{"formula": "Ni at the fcc Cu Σ17(410)[001] symmetric tilt grain boundary", "case": "one solute atom per 0.79 nm²", "xc": "RPBE", "remark": "the same calculation in r2SCAN missed its lab check", "E_seg,min (from a bulk Cu substitutional site, negative if bound) [eV]": 0.00}
{"formula": "Re at the coincidence interface of Cu(111) with Si-terminated 3C-SiC(111)", "case": "one solute atom per 0.72 nm², matched at 13:9 surface cells, rotated by 13.9°, SiC strained by -1.4% and -1.4%", "xc": "PBEsol", "remark": "not checked against measurements; an idealized interface, with no sites tried inside the SiC", "E_seg,min (from a bulk Cu substitutional site, negative if bound) [eV]": -1.11}
{"formula": "Cr at the coincidence interface of Cu(111) with Ti-terminated TiN(111)", "case": "substituting for Cu 1.1 Å from the interface plane, one solute atom per 0.66 nm², matched at 4:3 surface cells, rotated by 30°, TiN strained by -2.4% and -2.4%", "xc": "r2SCAN", "remark": "not checked against measurements; an idealized interface, with no sites tried inside the TiN", "impurity segregation energy with respect to the substitutional position in bulk Cu (negative = attractive) [eV]": 0.04}
{"formula": "Mo at the Cu(111)/TaN(0001) coincidence interface with Ta-terminated WC-type TaN", "case": "one solute atom per 0.66 nm², matched at 4:3 surface cells, rotated by 30°, TaN strained by -0.6% and -0.6%", "xc": "r2SCAN", "remark": "not checked against measurements; an idealized interface, with no sites tried inside the TaN", "E_seg,min (from a bulk Cu substitutional site, negative if bound) [eV]": -1.13}